ωB97M-V/SMD//B3LYP-D4 run on aqueous reaction of the HF2⁻ ion with ZrF3–OSi(OH)3 (a molecular model of zirconium silicate) to cleave the Zr–O linkage, 3 further explicit waters, etchant at 1 mol/L, a path on which the metal first binds the new group (remark: this method missed its lab check; in ωB97M-V/SMD it lies below a neighboring minimum, so is no barrier from that side; includes the metal's uptake of water; the metal may hold too few waters; forms with a further bridge, which can be much lower, were left out) finished: Gibbs energy of the third transition state relative to the separated reactants (H transfer, 25 °C) = -124.4 kJ/mol
r2SCAN run on α-In2Se3-type monolayer of GaInS3 (S-Ga-S-In-S from the bottom), the polar form is the one with its fourfold metal below, in a form that is polar, but stacked as AbBaC, on the polar form's lattice (remark: not checked against measurements) finished: energy relative to the polar form = 2.92 meV per 5-atom cell
HSE06 ΔSCF on r2SCAN+rVV10 geometries run on monoclinic HfO2(001) after amination, with bridge-bonded NH2 at 3.8 nm⁻² and bridge-bonded OH at 3.8 nm⁻², O atom (bonded to C) of intact adsorbed CO, coverage 0.95 per nm² (remark: its lab check passed, but had no case like this; the surface is metastable, as it has a lower form; less sure, as electrons probably drifted into a level that the hole pulls down) finished: core-level O 1s binding energy (from the vacuum level of the adsorbate-free surface, calibrated to one measured line) = 540.08 eV, core-level O 1s binding-energy shift (relative to the substrate's own line) = 5.39 eV
RPBE on rescaled r2SCAN geometries run on tantalum nitride (No. 189), Ar at a vacancy trap on the Ta sublattice, the lowest of the inequivalent Ta sites (remark: not checked against measurements; the small cell strains the interstitial, raising its energy; includes the vacancy's move to another kind of site) finished: log10 of the vacancies per host atom needed to trap half of the Ar (100 °C) = -93.4, log10 of the vacancies per host atom needed to trap half of the Ar (400 °C) = -52.1, log10 of the vacancies per host atom needed to trap half of the Ar (800 °C) = -33.0
PBEsol ΔSCF on r2SCAN geometries run on cubic Y2O3 (Ia-3), Al on Y's site next to interstitial O, charge 0, on the Y site with 6 O at 2.25 to 2.33 Å, atom: Al with 5 O at 1.83 to 2.09 Å, part of the defect (remark: such values missed their lab check, which had only other elements) finished: core-level Al 2p binding-energy shift (relative to Al on Y's site at charge 0) = 0.11 eV
LAK on r2SCAN geometries run on amorphous In-Ga-Zn oxide (In:Ga:Zn = 3:1:2), O atom (bonded to 1 In and 3 Zn; 3.48 Å from the defect) at an O vacancy holding one H (charge -1; as H on metal; the missing O was bonded to 1 In, 1 Ga and 2 Zn; nearest metals Ga at 2.0 Å, Zn at 2.1 Å, Zn at 2.1 Å, In at 2.5 Å and Ga at 3.3 Å) (remark: such values missed their lab check; a learned potential made the glass; it may ionize in a larger cell; metals trap two of the electrons, and in HSE06 such forms are almost never as stable as charge +1) finished: quadrupole coupling C_Q of ¹⁷O = -2.18 MHz
PBE0-D3(BJ)//ωB97X-D3(BJ) run on the gas-phase dissociative electron attachment e⁻ + Sc(iPr)Cl2 → Sc(iPr)Cl + Cl⁻ (remark: not checked against measurements) finished: thermochemical threshold energy at 0 K = 1.78 eV
rev-vdW-DF2 run on AbA BcB-stacked Janus bilayer MoSSe (Se-Mo-S/S-Mo-Se), under a vertical pressure of 2 GPa, sites lettered from the bottom, anions in capitals (remark: not checked against measurements) finished: valence band maximum relative to the vacuum above = -4.721 eV, conduction band minimum relative to the vacuum above = -3.987 eV